Simulation summary

| formula | space group | system | method | volume per atom [Å^3/atom] |
|---|---|---|---|---|
| hexagonal ordered W₀.₅Mo₀.₅Ru₃ | P6̄m2 | -1% strain applied along the [0001] axis | DFT-PBE | 14.2 |